CaZnGe2O6 [R-3] was studied in HSE06 hybrid DFT, where its ρ equals 4.656 g/cm³, its average distance from each atom to its closest neighbor equals 1.937 Å, its length of lattice vector a equals 5.028 Å, its c equals 16.94 Å and its average of the 6 shortest interatomic distances from the Ca site equals 2.379 Å. Within r2SCAN meta-GGA, Ga4SbSe3 [I4/mmm] is found to have a ρ of 6.218 g/cm³, an average distance from each atom to its closest neighbor of 2.733 Å, a length of lattice vector a of 5.562 Å, a c of 11.01 Å and an average of the 6 shortest interatomic distances from the Ga site of 2.772 Å. Sb2O2Se [Immm] was studied in r2SCAN meta-GGA, where its ρ equals 5.682 g/cm³, its average distance from each atom to its closest neighbor equals 2.375 Å, its length of lattice vector a equals 3.833 Å, its b equals 4.143 Å, its c equals 13.05 Å and its average of the 4 shortest interatomic distances from the O site equals 2.303 Å. Within r2SCAN meta-GGA, Co2Si [P-62m] is found to have a ρ of 7.557 g/cm³, an average distance from each atom to its closest neighbor of 2.348 Å, a length of lattice vector a of 6.489 Å, a c of 2.638 Å and a Co-site bond distance averaged over the first neighbor shell of 2.473 Å. Experiment gives Co2Si (Pnma) a density of 7.28 g/cm³ (273 K). Within r2SCAN meta-GGA, VCrGaC [P3m1] (P3m1 order with 33% unlike pairs) is found to have a ρ of 6.742 g/cm³, an average distance from each atom to its closest neighbor of 2.143 Å, a length of lattice vector a of 2.896 Å and a c of 25.04 Å. Ag4Cu3 [I4/mmm] was studied in DFT (PBEsol), where its ρ equals 10.24 g/cm³, its average distance from each atom to its closest neighbor equals 2.612 Å, its length of lattice vector a equals 2.801 Å, its c equals 25.70 Å and its average of the 14 shortest interatomic distances from the Ag site equals 2.913 Å. In3Al2Sb4As [Imm2] was studied in r2SCAN meta-GGA, where its ρ equals 5.087 g/cm³, its average distance from each atom to its closest neighbor equals 2.695 Å, its length of lattice vector a equals 4.452 Å, its b equals 4.471 Å, its c equals 31.50 Å and its average of the 4 shortest interatomic distances from the Sb site equals 2.761 Å. ordered Zn0.8Hg0.2Se0.2Te0.8 [I4mm] was studied in r2SCAN meta-GGA, where its ρ equals 6.903 g/cm³, its average distance from each atom to its closest neighbor equals 2.646 Å, its length of lattice vector a equals 3.884 Å, its c equals 33.54 Å and its average of the 6 shortest interatomic distances from the Zn site equals 2.948 Å.